An O atom (bonded to 3 In and 1 Ga; 2.88 Å from the defect) at interstitial H (charge -1; as a hydroxyl; nearest metals In at 2.4 Å, Ga at 2.6 Å, In at 2.6 Å, In at 2.7 Å and In at 2.8 Å) in amorphous In-Ga mixed oxide with a molar In-to-Ga ratio of 3:1 was studied in r²SCAN (remark: such values missed their lab check; a learned potential made the glass; it may ionize in a larger cell; metals trap two of the electrons, and in HSE06 such forms are almost never as stable as charge +1), where its ¹⁷O NMR quadrupolar coupling parameter C_Q equals -2.66 MHz and its asymmetry parameter η of the electric field gradient tensor equals 0.18.
Interstitial Na neighboring N on the O site (Na_i–N_O) in α-quartz SiO2 (space group P3_221) (ground-state structure at each charge state q) was studied in HSE (remark: the supercell may bias an open shell's anisotropy; not checked against measurements), where its linear strain dependence of the formation energy under in-plane biaxial tension on (001), defect charge +1, Fermi level pinned at the valence band edge equals -83 meV/%, its rate of change of the formation energy with uniaxial-stress tensile strain along [100], q = +1, Fermi energy at the valence band edge, lowest value over orientations equals -69 meV/% and its strain coefficient of the formation energy (tension positive) for uniaxial loading along [100] with free lateral relaxation, most positive over orientations, charge +1, Fermi level at EV equals -8 meV/%.
the gas-phase reaction MgCp(OSiMe3) → MgCp + OSiMe3 was studied in a collision-limit estimate on ωB97M-V//PBE0-D3(BJ) (remark: not checked against measurements), where its upper-bound log10 k(p→∞) at 200 °C, with k in s⁻¹ equals -35.8, its upper-bound log10 k(p→∞) at 300 °C, with k in s⁻¹ equals -26.3 and its upper-bound log10 k(p→∞) at 400 °C, with k in s⁻¹ equals -19.7.
An O atom (bonded to 2 Ga; to 3 Ga without the defect; 2.06 Å from the defect) at an O vacancy (charge +2; the missing O was bonded to 4 Ga; nearest metals Ga at 2.0 Å, Ga at 2.1 Å, Ga at 2.3 Å, Ga at 2.4 Å and Ga at 3.6 Å) in amorphous Ga-Zn mixed oxide with a molar Ga-to-Zn ratio of 5:1 was studied in LAK on r2SCAN geometries (remark: such values missed their lab check; a learned potential made the glass), where its ¹⁷O NMR quadrupolar coupling parameter C_Q equals -5.27 MHz.
an O vacancy near the interface of HfO2/SiO2 on Si(001) (model 2) (4.6 Å into the amorphous HfO2 from interface 3, the second interface of SiO2 with HfO2, at a site bonded to 3 Hf) was studied in HSE (remark: one site in one model; one charge is only metastable; the glass itself may hold the carrier; not converged with the cell's size; this method missed its lab check; includes rebonding), where its total mass-weighted displacement, +1/0 equals 18.0 amu^½ Å.
Within HSE06-D3(BJ) on r2SCAN+rVV10 geometries, one He atom on free-standing monolayer 1H-WSe2 with one Se vacancy in the upper face (remark: r2SCAN+rVV10 missed its lab check on the few such cases measured; partly strain, at r2SCAN+rVV10's lattice constant) is found to have a permeation transition-state energy relative to the gas phase of 5.13 eV and a permeation barrier measured from the upper-side physisorbed state of 5.16 eV.
Within HSE, V_Ga near the SiO2/(1-100)-oriented GaN interface (1.5 Å inside the GaN layer from interface no. 2, 4-fold N coordination) (remark: one site in one model; a metastable level; the defect moves or rebonds away from this site; this method missed its lab check) is found to have a (+3/+2) charge transition level above the VBM of GaN of 0.81 eV, a conduction band minimum of GaN minus the (+3/+2) charge transition level of 2.40 eV, an ε(+3/+2) − E_VBM, a-SiO2 of 2.09 eV, a CTL (+3/+2) depth below the a-SiO2 CBM of 5.39 eV, a (+3/0) charge transition level above the VBM of GaN of 0.79 eV and a (+2/+1) charge transition level above the VBM of GaN of 0.65 eV.
the ligand redistribution HfH3F(g) + SiH4(g) → HfH4(g) + SiH3F(g) was studied in ωB97X-D3(BJ), where its ΔSr(T = 298 K, P = 1 bar) equals -0.5 J/(mol K) and its ZPE correction to ΔH_rxn equals -2.0 kJ mol⁻¹.
Within binary-encounter-Bethe (BEB) theory on G0W0 levels//ωB97X-D3(BJ), gaseous SeCl(OtBu) (name: (tert-butoxo)chloroselenium) (remark: not checked against measurements) is found to have an incident electron energy at maximum ionization cross section of 72 eV.
Within r2SCAN+rVV10, one H2O molecule in amorphous MgSiO3 network (at one cell's bottleneck, in a ring of 2 Mg, 5 Si and 7 O atoms, centred 1.75 Å from the nearest atom of the undisturbed glass, closest contact H to O 1.85 Å) (remark: not checked against measurements; a learned potential made the glass; for the intact gas, which may also react with the glass; one of the path's saddles is unconfirmed, so the barrier may be too low; a lower path may be missing) is found to have a permeation energy barrier ΔE_perm (top of the easiest pathway through the glass, with the free gas as zero) of 1.20 eV, an energy barrier for diffusion along the easiest path through the glass (highest point minus lowest-energy site) of 2.11 eV and a change in the permeation barrier due to zero-point motion of 0.13 eV.
Within r2SCAN+rVV10 with HSE06 band edges, Al on Bi's site in BiSbTe3 (space group P2/m) (an ordered alloy, in the growth that favours it most, with chemical potentials relative to the elements of -1.28 eV for Al and -0.63 eV for Bi) (remark: an unsure finite-size correction; not checked against measurements) is found to have a defect formation energy ΔHD,q (q = 0, EF = EV) of 0.39 eV and an E_form (EF at midgap) of 0.39 eV.
Within GGA-PBEsol, 6-atom Mg nanocluster on adsorbate-free beta-Si3N4(0001) (most stable structure located, not reacted with the substrate) (remark: the same calculation in r2SCAN+rVV10 missed its lab check; the intact adatom is only metastable; the surface is metastable, as it has a lower form; the flat form isn't level) is found to have an energy gain per atom on clustering of isolated adatoms (positive if clustering is favorable) of -0.21 eV.
Within HSE, Hf on Al's site next to a vacancy of N in wurtzite AlN (space group P63mc) (in its lowest form at each charge) (remark: not checked against measurements) is found to have a formation energy relative to the unstrained crystal at -1.5% hydrostatic volume strain, defect charge 0 of 114 meV, a formation energy relative to the unstrained crystal at +1.5% hydrostatic volume strain, defect charge 0 of -118 meV, a formation energy at -2% (001) biaxial strain relative to the unstrained crystal, q = 0 of 262 meV, a formation energy at +2% (001) biaxial strain relative to the unstrained crystal, q = 0 of -312 meV, a change in defect formation energy at -1% strain under uniaxial stress along [100] for charge state 0, most favorable orientation of 30 meV and a change in defect formation energy at +1% strain under uniaxial stress along [100] for charge state 0, most favorable orientation of -94 meV.
the transformation of Ta(O)(OH)2(NHTa(O)(OH)2) into Ta(O)(OH)2(NH2) and Ta(O)(OH)2(OOH) by reaction with H2O2 under aqueous conditions (solutes in molecular (undissociated) form, 1 M in pure water, implicit solvation only) was studied in DLPNO-CCSD(T)/CBS//B3LYP-D4 plus ωB97M-V/SMD solvation (remark: checked against only a few measurements), where its ΔG_rxn at 25 °C equals -28.2 kJ mol⁻¹.
the gas-phase dissociation Ti(tBu)(OMe)3 → Ti(OMe)3 + tBu was studied in ωB97M-V//ωB97X-D3(BJ) (remark: not checked against measurements), where its bond dissociation energy at 0 K equals 1.97 eV.
Within r2SCAN+rVV10, the reaction OH* + phenol → OPh* + H2O (surface group's replacement) on hydroxylated hexagonal La2O3(0001) surface with 10.0 OH/nm² (cell cross-section 1.20 nm² parallel to the surface) (remark: the saddle covers only a later part of the step) is found to have a zero-point contribution to the activation energy from an intermediate of 0.02 eV and a ZPE correction to the transition state energy, referenced to the separated reactants of -0.07 eV.
An O atom (bonded to 1 In and 2 Ga; 2.99 Å from the defect) at interstitial H (charge -1; as H on metal; nearest metals In at 1.9 Å, In at 1.9 Å, In at 2.8 Å, Ga at 3.0 Å and Ga at 3.1 Å) in amorphous oxide with a metal composition of In:Ga:Zn = 2:3:1 was studied in HSE06 on r2SCAN geometries (remark: such values missed their lab check; a learned potential made the glass; usually not the lowest form at this charge; includes a lasting rearrangement of the glass), where its ¹⁷O NMR quadrupolar coupling parameter C_Q equals 4.99 MHz.
Within r2SCAN on r2SCAN+rVV10 geometries, 2H-MoSe2 (P63/mmc) with 6.25% of the Se atoms replaced by F (2.0×10²¹ cm⁻³) (bulk layered host, neutral dopants in periodic supercell geometry, lattice held at undoped r2SCAN+rVV10 values, site sym. m, w/o SOC) (remark: not checked against measurements; another form is close in energy, and other methods may prefer it) is found to have a shift on doping of the fourth-lowest level into which the conduction band edge splits (majority spin) of 0.106 eV, a spectral weight of the fourth-lowest level into which the conduction band edge splits (majority spin) of 17 %, a shift on doping of the fifth-lowest level into which the conduction band edge splits (majority spin) of 0.219 eV and a spectral weight of the fifth-lowest level into which the conduction band edge splits (majority spin) of 21 %.
Within harmonic transition-state theory on rev-vdW-DF2, the surface reaction HCOOH(ads) → HCO(ads) + OH(ads) on CO-covered Mo(110) (10.7 CO per nm²) (1.12 nm² of surface per periodic cell) (remark: this method missed its lab check on clean surfaces' barriers; the barrier may be too high, as the path starts above the reactants' lowest state) is found to have a log10 k_fwd (s⁻¹) at 200 °C of 5.2, a log10 k_fwd (s⁻¹) at 300 °C of 6.6, a log10 k_fwd (s⁻¹) at 400 °C of 7.5 and a log10 kb (s⁻¹ per site, unit coverages) at 300 °C of -3.0.
gaseous InCl2(SMe) (name: dichloro(methanethiolato)indium) was studied in binary-encounter-Bethe (BEB) theory on G0W0 levels//ωB97X-D3(BJ) (remark: not checked against measurements), where its incident electron energy at maximum ionization cross section equals 70 eV.
the gas-phase dissociative ionization e⁻ + TeCl(OSiMe3) → TeCl⁺ + OSiMe3 + 2 e⁻ was studied in r2SCAN-D4//ωB97X-D3(BJ) (remark: not checked against measurements), where its Eth (thermochemical, 0 K) equals 11.46 eV.
An ordered monolayer of the carboxylic acid C7H6O2 (R-COOH → RCOO* + ½ H2, R = phenyl) on clean TiC(100) surface (areal density 4.29 nm⁻², 2-molecule supercell) was studied in r2SCAN+rVV10 on rev-vdW-DF2 geometries (remark: this kind of calculation missed its lab check; such changes were mostly too negative), where its ΔΦ equals -0.78 eV.
interstitial O in the near-interface region of the Al2O3/Al0.25Ga0.75N(0001) system (3.8 Å deep in amorphous Al2O3, from the Ga-face Al0.25Ga0.75N(0001) interface (no. 1), bonded to 2 Al and 1 O (charge 0) or to 3 Al (charge -2)) was studied in HSE (remark: one site in one model; this method missed its lab check), where its effective U for charge state -1 equals -0.34 eV.
an individual Sn adatom at the Pt(111) B-step with triangular microfacets was studied in GGA-PBEsol (remark: the same calculation in r2SCAN+rVV10 missed its lab check on metal adatoms), where its step-foot adsorption energy, E_ads = E(slab+atom) − E(slab) − E(atom) equals -5.927 eV.
Within r2SCAN+rVV10 on rev-vdW-DF2 geometries, an ordered monolayer of the phosphonic acid C6H6F9O3P (R-PO(OH)2 → RPO3H* + ½ H2, R = 1H,1H,2H,2H-perfluorohexyl) on bare Ru(0001) substrate (areal density 3.17 nm⁻², 2-molecule supercell) (remark: not checked against measurements) is found to have an energy of reaction per attached molecule starting from the unfunctionalised substrate and the gas (negative if downhill) of -2.85 eV and a WF of the uncoated surface of 5.17 eV.
Within transition-state theory on r2SCAN+rVV10, a Si adatom on Nb(110) (remark: this method missed its lab check on barriers) is found to have a per-path rate constant for hopping in the lowest-barrier direction at 25 °C of 7100 s⁻¹, a per-path rate constant for hopping in the lowest-barrier direction at 100 °C of 420000 s⁻¹, a per-path rate constant for hopping in the lowest-barrier direction at 250 °C of 4.5e+07 s⁻¹ and a per-path rate constant for hopping in the lowest-barrier direction at 400 °C of 6e+08 s⁻¹.
the dissociation of adsorbed Si2Cl6 into adsorbed SiCl2SiCl3 and Cl on PF3-precovered Ni/Si-terminated NiSi(111) (2.6 PF3/nm²) (1.16 nm² of surface per periodic cell) was studied in optB88-vdW//rev-vdW-DF2 (remark: the same calculation in rev-vdW-DF2 missed its lab check on clean surfaces' barriers; the saddle is mainly another motion than the bond's breaking), where its activation energy (Ea) relative to the adsorbed reactant state equals 0.58 eV, its apparent activation barrier, referenced to the gas-phase reactant equals -0.09 eV and its change in transition-state energy from the clean surface, with both energies relative to the gas equals 0.17 eV.
the reaction 2 Ni(tmeda)Cl2(g) + 13/3 Al(CH3)3(g) → Ni2Al3(s) + 4/3 AlCl3(g) + 2 tmeda(g) + 13/4 C2H4(g) + 13/2 CH4(g) (tmeda: tetramethylethylenediamine) was studied in ωB97M(2) with measured sublimation enthalpies and rev-vdW-DF2's formation energy of the solid (remark: the same calculation in ωB97M-V missed its lab check), where its enthalpy change of the reaction at 298 K equals -4.73 eV.
the ionization of [Co(C2H7O7P2)(H2O)4]²⁺ in water to H⁺ and the conjugate base [Co(C2H6O7P2)(H2O)4]⁺ (ligand, in any protonation state: 1-hydroxyethane-1,1-diphosphonate) was studied in ωB97M-V/SMD//B3LYP-D4 with no outer waters and a literature proton hydration energy (remark: this method missed its lab check; the method's mean absolute error on like measurements is 4.1 log units), where its negative base-10 logarithm of the acid dissociation constant at 25 °C equals -9.4 and its standard molar Gibbs energy of reaction at 25 °C equals -53.4 kJ mol⁻¹.
An ordered monolayer of the carboxylic acid C5H10O2 (R-COOH → RCOO* + ½ H2, R = butyl) on bare θ-TaN(0001), ending in Ta (areal density 3.84 nm⁻², 2-molecule supercell) was studied in BEEF-vdW on rev-vdW-DF2 geometries (remark: not checked against measurements), where its WF of the uncoated surface equals 5.25 eV.
A K-for-Ti substitution in rhombohedral barium titanate (best-case growth conditions for incorporation, μ_K = -1.88 eV and μ_Ti = -8.9 eV with the elemental standard states as zero) was studied in r2SCAN with HSE06 band edges (remark: not checked against measurements), where its defect formation energy ΔHD,q (q = +1, EF = EV) equals 3.49 eV, its defect formation energy ΔHD,q (q = -1, EF = EV) equals 5.44 eV, its defect formation energy ΔHD,q (q = -3, EF = EV) equals 7.92 eV and its E_form (EF at midgap) equals 1.98 eV.
Within transition-state theory on r2SCAN+rVV10, a single Ag adatom at an A step (with a square microfacet) of Zn(0001) (remark: this method missed its lab check on barriers; the prefactor is assumed, and may be tenfold off; only a scale, as the barrier is under 3 kT) is found to have an interlayer mass-transport rate per path, exchange mechanism, downward, at 25 °C of 5e+11 s⁻¹, an interlayer mass-transport rate per path, exchange mechanism, downward, at 100 °C of 6.1e+11 s⁻¹, an interlayer mass-transport rate per path, exchange mechanism, downward, at 250 °C of 7.6e+11 s⁻¹ and an interlayer mass-transport rate per path, exchange mechanism, downward, at 400 °C of 8.6e+11 s⁻¹.